First-principles data

PET-MAD-S 1.6 (machine-learned potential) gives tetragonal CaIn$_2$As (P4/mmm) (remark: without LO-TO splitting) a maximum zone-center phonon frequency (no LO-TO splitting) of 183 cm-1.
PET-OMat-S (machine-learned potential) predicts that orthorhombic Eu$_2$CuAu$_3$Sn$_4$ (C222) (remark: without LO-TO splitting) has a maximum zone-center phonon frequency (no LO-TO splitting) of 188 cm-1.
MACE-MPA-0 (machine-learned potential) gives tetragonal Y$_4$AuCd (P4/mmm) (remark: without LO-TO splitting) a maximum zone-center phonon frequency (no LO-TO splitting) of 112 cm-1.
PET-OMat-S (machine-learned potential) gives trigonal Cd$_3$ZnSeTe$_3$ (P3m1) (remark: without LO-TO splitting) a maximum zone-center phonon frequency (no LO-TO splitting) of 180 cm-1.